Within OFR2, Ti3WCu2 in P4/mmm is found to have a density of states N(E) averaged over approximately EF ± 0.2 eV of 1.188 states/eV per atom. Within r2SCAN-L, D022 TaPd3 (at 20 gigapascals) is found to have a density of states N(E) averaged over approximately EF ± 0.2 eV of 0.340 states/eV per atom and a mean carrier speed at the Fermi energy of 5.533 10⁵ m/s. CoPd5 in R32 (at 3 gigapascals) was studied in DFT (LDA), where its density of states N(E) averaged over approximately EF ± 0.2 eV equals 1.339 states/eV per atom, its spin polarisation near the Fermi level equals -57.76 % and its max. atomic spin moment ms equals 2.054 Bohr magnetons. NbCr3Al2C2 in P3m1 ((0001) in-plane biaxial strain of -3%, no out-of-plane cell relaxation) was studied in DFT-r2SCAN (remark: doubtful: the average over energy may be far from the value at the Fermi level itself, and can even change the other way), where its density of states N(E) averaged over approximately EF ± 0.2 eV equals 0.593 states/eV per atom. Within vdW-DF-cx, MgHg2SSe2 in P3m1 is found to have a density of states N(E) averaged over approximately EF ± 0.2 eV of 0.338 states/eV per atom. ZnPbTi4N2 in P-6m2 (under biaxial strain of +1.6% in the (0001) plane) was studied in DFT-PBEsol, where its density of states N(E) averaged over approximately EF ± 0.2 eV equals 0.586 states/eV per atom, its strain energy per atom equals 5.814 meV atom⁻¹ and its average in-plane stress (tensile positive) equals 4.330 GPa. Within DFT-r2SCAN, MoPd7 in I4/mmm (under biaxial strain of -0.75% in the (100) plane) is found to have a density of states N(E) averaged over approximately EF ± 0.2 eV of 0.837 states/eV per atom, a strain energy per atom of 1.307 meV atom⁻¹ and an average in-plane stress (tensile positive) of -1.896 GPa. BaPt4Ag in F-43m was studied in DFT-PBEsol, where its density of states N(E) averaged over approximately EF ± 0.2 eV equals 0.538 states/eV per atom, its Hill shear modulus equals 48.39 GPa, its isotropic Young's modulus in the Voigt–Reuss–Hill (VRH) scheme equals 131.1 GPa, its elastic stiffness coefficient c11 equals 205.9 GPa, its elastic stiffness coefficient c12 equals 123.4 GPa and its elastic stiffness coefficient c44 equals 53.84 GPa. AgCu3Ga3 in I4mm was studied in AM05, where its density of states N(E) averaged over approximately EF ± 0.2 eV equals 0.276 states/eV per atom. Within DFT-HSE06, Ag3Sb2 in Ibam is found to have a density of states N(E) averaged over approximately EF ± 0.2 eV of 0.362 states/eV per atom. Within vdW-DF2, lutecium (Lu) in P63/mmc is found to have a density of states N(E) averaged over approximately EF ± 0.2 eV of 1.792 states/eV per atom and a mean carrier speed at the Fermi energy of 2.819 10⁵ m/s. Within TASK, NaGaBi in C2/m (applied [100]–[010] shear of +2.4%) is found to have a density of states N(E) averaged over approximately EF ± 0.2 eV of 0.022 states/eV per atom. Within DFT-r2SCAN, Cd6Si2NF in Fm-3m (in the unit cell of Ca6Si2NF) is found to have a density of states N(E) averaged over approximately EF ± 0.2 eV of 0.391 states/eV per atom. ZrAl2N in Cmmm was studied in DFT-r2SCAN, where its density of states N(E) averaged over approximately EF ± 0.2 eV equals 0.470 states/eV per atom, its Hill shear modulus equals 72.49 GPa, its isotropic Young's modulus in the Voigt–Reuss–Hill (VRH) scheme equals 187.4 GPa, its Hill-averaged Poisson ratio equals 0.293, its longitudinal wave velocity of the polycrystalline aggregate equals 7.218 km/s and its aggregate shear-wave velocity VS equals 3.907 km/s. FePt5 in C2/m (under biaxial strain of +2% in the (100) plane) was studied in MS-PBEl, where its density of states N(E) averaged over approximately EF ± 0.2 eV equals 1.019 states/eV per atom, its spin polarisation near the Fermi level equals -7.06 % and its max. atomic spin moment ms equals 3.382 Bohr magnetons. Cr2Ru in Fd-3m (at 4.5 gigapascals) was studied in GAM, where its density of states N(E) averaged over approximately EF ± 0.2 eV equals 0.820 states/eV per atom. GaBNAs in Pmm2 was studied in TASK, where its density of states N(E) averaged over approximately EF ± 0.2 eV equals 0.330 states/eV per atom and its mean carrier speed at the Fermi energy equals 5.761 10⁵ m/s. Within AM05, Zr3Fe2Cu in Cmmm is found to have a density of states N(E) averaged over approximately EF ± 0.2 eV of 0.715 states/eV per atom. V2GaC in P63/mmc (under biaxial strain of +2.4% in the (10-10) plane) was studied in DFT-PBEsol, where its density of states N(E) averaged over approximately EF ± 0.2 eV equals 0.595 states/eV per atom, its strain energy per atom equals 16.28 meV atom⁻¹ and its average in-plane stress (tensile positive) equals 9.000 GPa. Within DFT-r2SCAN, Ga2AlAs3 in F222 (in the unit cell of Ga2AlSb3) is found to have a density of states N(E) averaged over approximately EF ± 0.2 eV of 0.379 states/eV per atom. Within WC, Sc6O in P-31m is found to have a density of states N(E) averaged over approximately EF ± 0.2 eV of 1.540 states/eV per atom. TiMnPdCd in Pmmm (under biaxial strain of -0.75% in the (010) plane) was studied in DFT-PBEsol (remark: doubtful), where its density of states N(E) averaged over approximately EF ± 0.2 eV equals 0.838 states/eV per atom, its mean carrier speed at the Fermi energy equals 2.511 10⁵ m/s, its spin polarisation near the Fermi level equals -53.58 %, its max. atomic spin moment ms equals 2.378 Bohr magnetons, its strain energy per atom equals 0.863 meV atom⁻¹ and its average in-plane stress (tensile positive) equals -1.191 GPa. In2AlP3 in C2/m (under biaxial strain of +2.25% in the (001) plane) was studied in DFT (LDA), where its density of states N(E) averaged over approximately EF ± 0.2 eV equals 0.325 states/eV per atom. FeNi3B4 in Pmm2 was studied in DFT-r2SCAN, where its density of states N(E) averaged over approximately EF ± 0.2 eV equals 0.272 states/eV per atom, its spin polarisation near the Fermi level equals -1.71 % and its max. atomic spin moment ms equals 1.621 Bohr magnetons.